| Compound | Symmetry | Case | experiment | Method | Work function Φ [eV] |
|---|---|---|---|---|---|
| Os3Nd2CaSi9 | Fmm2 | (310) surface | - | DFT-r2SCAN | 4.2 |
| Al2Ni3Si3 | Pmmn | (012) surface, spin-paired calculation | - | DFT-r2SCAN | 4.7 |
| Ga2Mo4C3 | P-6m2 | (0001) surface | - | DFT-r2SCAN | 4.2 |
| simple hexagonal tin | - | (0001) surface | Sn (β (white), I41/amd): work function 4.42 eV (photoelectric) | r2SCAN+rVV10 | 4.2 |
| Os4ZrHfSi2 | P4/mmm | (112) surface | - | DFT-r2SCAN | 4.3 |
| holmium digallide (HoGa2) | Imma | (011) surface | - | DFT-r2SCAN | 4.3 |
| TaNaB3 | R-3m | (0001) surface | - | r2SCAN+rVV10 | 3.8 |
| Ni4HfAs2 | P42/mnm | (210) surface, spin-paired calculation | - | DFT-r2SCAN | 4.3 |
| SnGaNi | R-3m | (0001) surface, spin-paired calculation | - | DFT-PBEsol | 4.4 |
| Co2ScSb | Fm-3m | (111) surface | - | DFT-r2SCAN | 2.9 |
| Hf2BN | R-3m | (01-15) surface | - | DFT-r2SCAN | 3.7 |
| Cu2SbTe2 | R-3m | (01-18) surface | - | DFT-r2SCAN | 5.2 |
| Nb3Ta2C4 | C2/m | (31-2) surface | - | DFT-r2SCAN | 3.7 |
| SnZn2Ru4Ge | P4/mmm | (111) surface | - | r2SCAN+rVV10 | 4.5 |
| LaYPd6 | P4/mmm | (201) surface | - | DFT-r2SCAN | 3.8 |
| AlWGe | P3212 | (2-1-11) surface | - | DFT-r2SCAN | 4.5 |
| Sc6GeS3 | P21/m | (001) surface | - | r2SCAN+rVV10 | 3.4 |
| GaInTi6 | Pm-3 | (211) surface | - | DFT-PBEsol | 3.9 |
| Pd12Ta | Im-3 | (110) surface | - | DFT-r2SCAN | 4.7 |
| NiLu | Pnma | (211) surface, spin-paired calculation | - | DFT-r2SCAN | 3.5 |
| Y5As4Te | Immm | (001) surface | - | r2SCAN+rVV10 | 3.1 |
| Ca2Sc5O9 | C2/m | (20-1) surface | - | DFT-r2SCAN | 3.3 |
| Co2LaP4 | I4/mmm | (100) surface, spin-paired calculation | - | DFT-PBEsol | 4.3 |
| TiSbTe | P4/nmm | (100) surface | - | DFT-r2SCAN | 4.7 |